First-principles data

Crystal, Space group, Case, Functional, Remark, Result
buckled-dimer p(2×2) phase of the clean (100) face of silicon, -, "reaction Ge2H6 → GeH2(GeH3)* + H*, 1.18 nm² cell, gas at 10 Pa", transition-state theory on rev-vdW-DF2//r2SCAN+rVV10, this method missed its lab check on sticking probabilities; a lower path may exist; with estimated vibrations, "common logarithm of the net per-site reaction rate in s⁻¹ at 150 °C, competition from other reactions ignored 4.3; common logarithm of the net per-site reaction rate in s⁻¹ at 250 °C, competition from other reactions ignored 4.2; common logarithm of the net per-site reaction rate in s⁻¹ at 350 °C, competition from other reactions ignored 4.1; common logarithm of the net per-site reaction rate in s⁻¹ at 450 °C, competition from other reactions ignored 3.7"
a-GaZnO (Ga:Zn = 1:1), -, "Ga atom (neighbours O at 1.86, 1.90 and 1.92 Å; nearest metal Zn at 2.92 Å; 1.91 Å from the defect) with the most spin in its sphere at an O vacancy (charge +1; the missing O was bonded to 1 Ga and 3 Zn; nearest metals Ga at 1.9 Å, Zn at 2.5 Å, Zn at 2.6 Å, Zn at 2.7 Å and Ga at 3.6 Å)", LAK on r2SCAN geometries, a learned potential made the glass; this form is never the stable one in HSE06, s-orbital spin population in the atom's PAW sphere 0.167 electrons; p-orbital spin population in the atom's PAW sphere 0.116 electrons; on-site d spin population (PAW sphere) -0.001 electrons
Cu, Fm-3m, "Ti-S complex formed by replacing two Cu atoms with one Ti and one S, 108-site supercell, 3.35 Å apart, on lattice sites 3.57 Å apart, sharing 4 host neighbours", RPBE on rescaled r2SCAN geometries, the same calculation in r2SCAN missed its lab check on indium's pairs in Cu and Ag, binding energy (positive for attraction) -0.089 eV
gaseous GaMe(CF3), -, name: methyl(trifluoromethyl)gallium, ωB97M-V//ωB97X-D3(BJ), not checked against measurements, vertical ionization energy 8.15 eV; AIE 6.99 eV; vertical first electron affinity 1.35 eV; adiabatic electron affinity 1.90 eV; anion VDE 2.29 eV
low-density a-InGaZnO4 (ρ = 5.53 g/cm³), -, "Ga atom (bonded to 4 O; 3.93 Å from the defect) at interstitial H (charge +1; as a hydroxyl; nearest metals Ga at 2.3 Å, Zn at 2.6 Å, Zn at 2.9 Å, Zn at 3.6 Å and Zn at 3.6 Å)", r2SCAN meta-GGA, such values missed their lab check; a learned potential made the glass; includes a lasting rearrangement of the glass, C_Q(⁷¹Ga) 17.0 MHz; asymmetry parameter of the nuclear quadrupole interaction 0.70
isolated neutral As–Rb diatomic system, -, "lowest electronic state found, relative to the separate atoms", scalar-relativistic LDA, not checked against measurements, pair potential V(r) at r = 2.2 Å 0.600 eV; pair potential V(r) at r = 2.4 Å -0.339 eV; pair potential V(r) at r = 2.6 Å -0.974 eV; pair potential V(r) at r = 2.8 Å -1.344 eV
the reaction N2* → 2 N* on Ru(0001), -, -, harmonic transition-state theory on rev-vdW-DF2, this method missed its lab check on barriers, "log₁₀ of the forward rate constant kf (s⁻¹) at 200 °C -2.2; log₁₀ of the forward rate constant kf (s⁻¹) at 300 °C 0.3; log₁₀ of the forward rate constant kf (s⁻¹) at 400 °C 2.0; log10 of the reverse rate coefficient in s⁻¹ per surface site at 300 °C, for unit coverages of the reacting species -13.3; log10 of the reactive sticking coefficient at 300 °C -9.0"
gaseous SiCl3Br, -, name: bromotrichlorosilane, ωB97M-V//ωB97X-D3(BJ), -, positive-ion energy change on relaxing from the neutral's geometry -0.51 eV
alpha-quartz SiO2, P3_221, "N-Cu pair (N_{O}–Cu_{i}), charge +2, spin 1, about C1 symmetry, nucleus: O with 2 Si at 1.64 to 1.66 Å, 2.52 Å from the atom with the most spin", HSE06 hybrid DFT, -, isotropic ¹⁷O HFCC -13.8 MHz; anisotropic part b of the ¹⁷O hyperfine interaction (A∥ = a_iso + 2b) -4.03 MHz; ¹⁷O quadrupole coupling constant -4.62 MHz; nuclear quadrupole coupling asymmetry η 0.75; integrated spin magnetization in the atom's Voronoi volume 0.050 electrons; s-orbital spin population in the atom's PAW sphere 0.004 electrons
"thermal ALD of IrSi on Si-terminated IrSi(011) (axes b < a < c) from IrF6, then SiHCl3, then H2", -, "doses: 10 Pa for 2 s then 100 Pa for 10 s then 100 Pa for 10 s, with 5 s purges", a mean-field microkinetic model on optB88-vdW//rev-vdW-DF2 (worse than guessing on published processes), "this model missed its lab check; saturation is unsure, as dense layers rebuild the surface; self-limited growth, off the film's composition", net areal density of Ir atoms added per cycle at 300 °C 1.3 atoms/nm²; net areal density of Si atoms added per cycle at 300 °C 0.00 atoms/nm²; net areal density of Ir atoms added per cycle at 400 °C 1.3 atoms/nm²; net areal density of Si atoms added per cycle at 400 °C 0.00 atoms/nm²
Rh(CH3C(CH2)CH3)F5 adsorbed on Al/Rh-terminated RhAl(110), -, -, optB88-vdW//rev-vdW-DF2, "the same calculation in rev-vdW-DF2 missed its lab check; some starts fell apart, so it may be short-lived", "ΔE_form (ref. Rh(s), CH4(g), HF(g), H2(g)) 1.95 eV"
HCOO overlayer on Ir(111), -, 1.03 nm² cell, rev-vdW-DF2, "a forced packing, past saturation", work function at a coverage of 10.7 per nm² 7.02 eV; average QTAIM (Bader) charge per adsorbate at 10.7 nm⁻² -0.43 e; work function at a coverage of 11.6 per nm² 7.21 eV; average QTAIM (Bader) charge per adsorbate at 11.6 nm⁻² -0.41 e
gas-phase reaction SiH3(vinyl) → SiH2 + C2H4, -, -, ωB97M(2)//PBE0-D3(BJ), not checked against measurements, one-step enthalpic barrier at 298 K 285.7 kJ/mol
gas-phase reaction PtF3 → PtF2 + F, -, -, ωB97M-V//PBE0-D3(BJ), not checked against measurements; spin-orbit coupling is treated only roughly, ΔH_diss(298 K) of the bond 222.4 kJ/mol; Gibbs free energy of reaction at 298 K and 1 bar 192 kJ/mol; Gibbs free energy of reaction at 500 K and 1 bar 171 kJ/mol; Gibbs free energy of reaction at 700 K and 1 bar 149 kJ/mol
cyclo[C(CHCH2)CHCHCHCH] adsorbed on Ni(111), -, -, RPBE//rev-vdW-DF2, the same calculation in rev-vdW-DF2 missed its lab check, energy of formation from CH4(g) and H2(g) 8.67 eV
a-InGaO (In:Ga = 2:1), -, "In atom (with a share of the trapped electrons; neighbours O at 2.16, 2.16, 2.22 and 2.24 Å; nearest metal Ga at 2.92 Å; 2.13 Å from the defect) at an O vacancy (charge 0; the missing O was bonded to 1 In and 2 Ga; nearest metals Ga at 2.0 Å, In at 2.1 Å, Ga at 2.3 Å, In at 2.4 Å and In at 3.2 Å)", r2SCAN meta-GGA, a learned potential made the glass, increase in s-electron count within the atomic sphere relative to the same atom without the defect 0.07